Calculated properties

Within r2SCAN on r2SCAN+rVV10 geometries, a freestanding (101)-oriented Hf0.5Zr0.5O2 thin film 8 cation layers thick, cut from the ferroelectric orthorhombic Pca2_1 phase (polar axis c, Hf and Zr in alternate planes, with 1 × (NH2⁻ added on the positive face and H⁺ added on the negative face) per 37 Å² cell) (remark: not checked against measurements; sensitive to the arrangement of H) is found to have a vacuum level of the positively polarized surface relative to the negatively polarized surface of 0.42 eV.

a free-standing (101) film of 8 cation layers cut from polar orthorhombic (Pca21) ZrO2 (polar axis c, with 3 NH3 taken up on each face per 37 Å² cell) was studied in r2SCAN+rVV10 (remark: not checked against measurements; it may have no barrier to the lower form; sensitive to the arrangement of H; only metastable), where its vacuum level of the positively polarized surface relative to the negatively polarized surface equals -1.87 eV and its ionisation potential shift relative to the clean slab (measured from the bulk valence band maximum, averaged over the two faces) equals -1.66 eV.

a freestanding (111)-oriented HfO2 thin film 5 cation layers thick, cut from the ferroelectric orthorhombic Pca2_1 phase (polar axis c, with 1 NH3 taken up on each face per 45 Å² cell) was studied in r2SCAN+rVV10 (remark: not checked against measurements; sensitive to the arrangement of H), where its vacuum level of the positively polarized surface relative to the negatively polarized surface equals -1.98 eV and its ionisation potential shift relative to the clean slab (measured from the bulk valence band maximum, averaged over the two faces) equals -1.33 eV.